molybdenum at the Σ5 [001](310) symmetrical tilt grain boundary in fcc copper, sitting substitutionally on Cu positions, solute excess counted as 1.24 solute atoms per nm²
functional: LDA + Landauer transport
remark: the same calculation in r2SCAN missed its lab check on pure metals' clean boundaries; what a magnetic solute adds depends strongly on the functional; the functionals differ on the solute's moment; may not be converged; its magnetic state is unsure
RA_↑: 0.829 fΩ m²
AR_↓: 0.829 fΩ m²

Mn substituting for Ni at the Σ3 (111)[1-10] symmetric tilt grain boundary in CsCl-type NiAl, segregant areal density 3.52 nm^-2
functional: r2SCAN + Landauer transport
remark: this method missed its lab check on pure metals' clean boundaries; what a magnetic solute adds depends strongly on the functional; may not be converged
RA_↑: 1.50 fΩ m²
AR_↓: 3.03 fΩ m²

Mn at the Σ5 (210)[001] symmetric tilt grain boundary in fcc Rh, substituting for Rh, 6.19 solute atoms per nm²
functional: LDA + Landauer transport
remark: the same calculation in r2SCAN missed its lab check on pure metals' clean boundaries; what a magnetic solute adds depends strongly on the functional; may not be converged
RA_↑: 0.945 fΩ m²
AR_↓: 1.16 fΩ m²

Mn substituting for Al at the Σ3 (112)[1-10] symmetric tilt grain boundary in CsCl-type RuAl, segregant areal density 2.29 nm^-2
functional: PBEsol + Landauer transport
remark: the same calculation in r2SCAN missed its lab check on pure metals' clean boundaries; what a magnetic solute adds depends strongly on the functional; the functionals differ on the solute's moment; may not be converged
RA_↑: 2.09 fΩ m²
AR_↓: 1.59 fΩ m²

Co at the (10-11)[1-210] symmetric tilt grain boundary in hcp Ru, sitting substitutionally on Ru positions, solute excess counted as 2.53 solute atoms per nm²
functional: r2SCAN + Landauer transport
remark: this method missed its lab check on pure metals' clean boundaries; what a magnetic solute adds depends strongly on the functional; the functionals differ on the solute's moment; may not be converged
RA_↑: 0.816 fΩ m²
AR_↓: 0.570 fΩ m²

Mn substituting for Al at the Σ5 (310)[001] symmetric tilt grain boundary in L12 Al3Sc, 0.95 solute atoms per nm²
functional: r2SCAN + Landauer transport
remark: this method missed its lab check on pure metals' clean boundaries; what a magnetic solute adds depends strongly on the functional; may not be converged
RA_↑: 3.73 fΩ m²
AR_↓: 3.82 fΩ m²